Calculated properties

With MACE-MPA-0 (machine-learned potential), we obtain for orthorhombic BaZrGe2 in No. 31 (+1% uniaxial strain along [010]) a volume of 24.9 Å³ per atom.

Calculations on hexagonal Ta3ReS8 in No. 187 (at 1.5 GPa) with PBE+D3(BJ) yield a net moment of 0.02 μB per atom.

Calculations on monoclinic Sc2InGa3N6 in No. 6 (+0.75% biaxial strain in the (010) plane) with GGA-PBEsol yield a volume of 10.7 Å³ per atom.

With PW91, we obtain for tetragonal ScBa2TaO6 in No. 123 (P4/mmm order with 33% unlike pairs) an energy relative to the Pmm2 order of 0.630 meV/atom.

With PET-OMat-S (machine-learned potential), we obtain for CoTaSi2 in Pmmm a bulk modulus of 176 GPa.

Calculations on hexagonal HfNbC2 in No. 187 with MACE-MPA-0 (machine-learned potential) yield a lowest optical phonon at the zone centre (negative if imaginary) of 57.96 cm⁻¹.

Calculations on hexagonal B2NP in No. 187 with LDA yield a bulk modulus of 99 GPa.

Calculations on Al2AsSb in R3m (+1.5% biaxial strain in the (0001) plane, other dimensions held) with PBE+D3 yield an energy relative to the unstrained cell of 5.234 meV/atom and a mean in-plane stress, positive in tension of 2.043 GPa.

With GGA-PBEsol, we obtain for Ge5Si in P-3m1 (remark: without LO-TO splitting) a top optical phonon of 386 cm⁻¹.

With PBE+D3, we obtain for rhombohedral zinc metasilicate (ZnSiO3) in No. 155 (remark: doubtful) a hole mass (harmonic mean over directions) of 1.294 m_e.

Calculations on hexagonal tungsten disulfide (WS2) in No. 194 (+2% biaxial strain in the (0001) plane, other dimensions held) with PBE+D3(BJ) yield a lowest optical phonon at the zone centre (negative if imaginary) of 26.51 cm⁻¹ and a mean electronic relative permittivity of 11.76. Measurements on unstrained WS2 (3R, R3m) find an electronic permittivity of 19 (in the basal plane, 298 K, derived from reflectance at 0.83 um).

Calculations on FeBi2SnO6 in R3 with GGA-PBE yield a net moment of 0.40 μB per atom.

With GGA-PBEsol, we obtain for monoclinic RuNiSi2 in No. 4 (+0.8% uniaxial strain along [001]) a lattice constant a of 4.550 Å, a lattice constant b of 4.589 Å, a lattice constant c of 4.596 Å, a density of 7.473 g/cm³, a mean distance to the nearest neighbour of 2.373 Å and a shortest distance from Si to its first shell of neighbours of 2.363 Å.

With r²SCAN, we obtain for hexagonal LaPb2 in No. 191 a density of states within about 0.2 eV of the Fermi level of 0.633 states/eV per atom.

Calculations on BaMoSe4 in I41/a with GGA-PBEsol yield an energy of formation of -0.77 eV per atom.

With r²SCAN, we obtain for cubic ruthenium monosilicide (RuSi) in No. 225 a volume of 14.3 Å³ per atom.

Calculations on orthorhombic K4Ag2AsBi in No. 38 (+1.5% biaxial strain in the (001) plane) with GGA-PBEsol yield a lattice constant a of 6.229 Å, a lattice constant b of 10.44 Å, a lattice constant c of 7.994 Å, a density of 4.190 g/cm³, a mean distance to the nearest neighbour of 3.030 Å and a shortest distance from Ag to its first shell of neighbours of 2.520 Å.

Calculations on tetragonal CLLC (Cs2LiLaCl6) in No. 123 (-1% biaxial strain in the (001) plane) with GGA-PBE yield a strain normal to the (001) plane of 0.471 %.

With GW (G0W0 from PBE), we obtain for orthorhombic Al2B2N3P in No. 25 a calculated smallest direct gap of 2.932 eV.

With GW (G0W0 from PBE), we obtain for sphalerite-type cadmium telluride (+2.4% uniaxial strain along [110]) a calculated smallest direct gap of 1.228 eV. In experiments on unstrained CdTe (F-43m), the band gap is 1.47 eV (300 K).

Calculations on orthorhombic ordered In0.5Al0.5 in No. 65 with PET-OMAD-S (machine-learned potential) yield a volume of 21.5 Å³ per atom.

Calculations on trigonal Cd5SnS2Se4 in No. 156 (on the lattice of Cd5ZnS2Se4) with GGA-PBEsol yield a calculated band gap of 0.49 eV.

Calculations on cubic ordered Ga0.25In0.75N in No. 215 with GGA-PBEsol yield a density of 6.785 g/cm³, a mean distance to the nearest neighbour of 2.042 Å, a lattice constant a of 4.864 Å and a mean distance from the In site to its 4 nearest neighbours of 2.154 Å.

Calculations on monoclinic Na6ZnSn2 in No. 12 (-1.6% biaxial strain in the (010) plane) with LDA yield a density of states within about 0.2 eV of the Fermi level of 0.093 states/eV per atom, an energy relative to the unstrained cell of 1.900 meV/atom and a mean in-plane stress, positive in tension of -0.809 GPa.